Formula & Space group & Functional & Result \\
\hline
PtAlO2 & P63/mmc & r2SCAN meta-GGA & average Bader charge of Pt 0.44 e; average Bader charge of Al 2.59 e; average Bader charge of O -1.51 e \\
Al$_2$C & P$\bar{3}$m1 & r2SCAN meta-GGA & average Bader charge of Al 1.62 e; average Bader charge of C -3.23 e \\
C$_7$H$_6$AgNO$_2$ & Pna2$_1$ & r2SCAN+rVV10 & average Bader charge of Ag 0.59 e; average Bader charge of C 0.27 e; average Bader charge of O -1.25 e; average Bader charge of N -1.20 e; average Bader charge of H 0.20 e \\
BaCaGa2 & Pnma & r2SCAN meta-GGA & average Bader charge of Ba 1.18 e; average Bader charge of Ca 1.31 e; average Bader charge of Ga -1.25 e \\
BiScS$_3$ & P2$_1$/m & r2SCAN+rVV10 & average Bader charge of Bi 1.35 e; average Bader charge of Sc 1.88 e; average Bader charge of S -1.08 e \\
Ba$_4$RhO & Cmcm & r2SCAN meta-GGA & average Bader charge of Ba 0.86 e; average Bader charge of Rh -1.98 e; average Bader charge of O -1.47 e \\
Cs$_3$Ba$_2$PaTe$_6$ & C2/m & r2SCAN+rVV10 & average Bader charge of Cs 0.76 e; average Bader charge of Ba 1.40 e; average Bader charge of Pa 1.97 e; average Bader charge of Te -1.18 e \\
Y$_3$Pt & Cmcm & r2SCAN meta-GGA & average Bader charge of Y 0.98 e; average Bader charge of Pt -2.93 e \\
NbI$_2$Br$_2$ & Immm & r2SCAN+rVV10 & average Bader charge of Nb 1.69 e; average Bader charge of I -0.36 e; average Bader charge of Br -0.49 e \\
K$_2$Co(NO$_2$)$_2$Cl$_2$ & P$\bar{1}$ & r2SCAN+U & average Bader charge of K 0.88 e; average Bader charge of Co 1.38 e; average Bader charge of N 0.46 e; average Bader charge of Cl -0.76 e; average Bader charge of O -0.63 e \\
TlBr2 & I41/a & r2SCAN+rVV10 & average Bader charge of Tl 0.92 e; average Bader charge of Br -0.46 e \\
ZrNiC & P$\bar{6}$2m & r2SCAN meta-GGA & average Bader charge of Zr 1.76 e; average Bader charge of Ni -0.15 e; average Bader charge of C -1.61 e \\
CuIr$_2$Te$_4$ & Fd$\bar{3}$m & r2SCAN meta-GGA & average Bader charge of Cu 0.19 e; average Bader charge of Ir -0.34 e; average Bader charge of Te 0.12 e \\
SrAs & P$\bar{6}$2m & r2SCAN+rVV10 & average Bader charge of Sr 1.41 e; average Bader charge of As -1.41 e \\
V4W2Zn3C3 & C2/c & r2SCAN meta-GGA & average Bader charge of V 1.22 e; average Bader charge of W 0.86 e; average Bader charge of Zn -0.43 e; average Bader charge of C -1.77 e \\
NiBi$_2$ & Pnma & r2SCAN+rVV10 & average Bader charge of Ni -0.29 e; average Bader charge of Bi 0.14 e \\
CaPtCuGe$_2$ & I$\bar{4}$m2 & r2SCAN meta-GGA & average Bader charge of Ca 1.43 e; average Bader charge of Pt -1.07 e; average Bader charge of Cu -0.02 e; average Bader charge of Ge -0.17 e \\
Nb4W3Mo & Pmmm & r2SCAN meta-GGA & average Bader charge of Nb 0.66 e; average Bader charge of W -0.71 e; average Bader charge of Mo -0.48 e \\
LiCa$_2$Pt$_4$Ge$_3$ & P$\bar{4}$m2 & r2SCAN meta-GGA & average Bader charge of Li 0.85 e; average Bader charge of Ca 1.45 e; average Bader charge of Pt -1.12 e; average Bader charge of Ge 0.24 e \\
Sn$_4$OS$_3$ & Pmn2$_1$ & r2SCAN+rVV10 & average Bader charge of Sn 1.08 e; average Bader charge of O -1.31 e; average Bader charge of S -1.01 e \\
Fe$_2$BeP & Fm$\bar{3}$m & r2SCAN meta-GGA & average Bader charge of Fe -0.43 e; average Bader charge of Be 1.60 e; average Bader charge of P -0.73 e \\
Nb$_4$CoAs & P4/mcc & r2SCAN meta-GGA & average Bader charge of Nb 0.63 e; average Bader charge of Co -1.32 e; average Bader charge of As -1.20 e \\
K$_3$CmBr$_6$ & P2$_1$/c & r2SCAN+rVV10 & average Bader charge of K 0.85 e; average Bader charge of Cm 1.95 e; average Bader charge of Br -0.75 e \\
SbP$_2$O$_7$ & P2$_1$/c & r2SCAN meta-GGA & average Bader charge of Sb 2.67 e; average Bader charge of P 3.88 e; average Bader charge of O -1.49 e \\